Within LDA (VWN), a two-dimensional (2D) nanosheet of MoSSe (P6_3mc) (thickness of 2 layers) is found to have a calculated direct band gap of 1.093 eV.
Al substituting for W in TaWS4 (P-6m2) (1 in 4) was studied in rev-vdW-DF2, where its energy of substitution equals 2.58 eV.